Computed values

Formula & Space group & System & Functional & Result \\
\hline
AlBN$_{2}$ & R3m & (0001) in-plane biaxial strain of +1% & PET-MAD-S 1.6 (machine-learned potential) & mean lattice thermal conductivity at 300 K 20.94 W/(m K); lattice thermal conductivity across the c axis at 300 K 14.69 W/(m K); lattice thermal conductivity along the c axis at 300 K 33.43 W/(m K); mean lattice thermal conductivity at 300 K with a single isotope of each element 21.11 W/(m K) \\
Al$_{3}$PSb$_{2}$ & Imm2 & (001) in-plane biaxial strain of +4.5% & PET-OMat-S (machine-learned potential) & mean lattice thermal conductivity at 300 K 22.63 W/(m K); mean lattice thermal conductivity at 300 K with a single isotope of each element 23.02 W/(m K) \\
Hg$_{3}$CdS$_{4}$ & P$\bar{4}$3m & - & PET-OMat-S (machine-learned potential) & mean lattice thermal conductivity at 300 K 1.150 W/(m K); mean lattice thermal conductivity at 300 K with a single isotope of each element 1.155 W/(m K) \\
BaMg2N2 & P-3m1 & - & PET-OMat-S+D3(BJ) (machine-learned potential) & mean lattice thermal conductivity at 300 K 5.415 W/(m K); lattice thermal conductivity across the c axis at 300 K 6.389 W/(m K); lattice thermal conductivity along the c axis at 300 K 3.467 W/(m K); mean lattice thermal conductivity at 300 K with a single isotope of each element 5.476 W/(m K) \\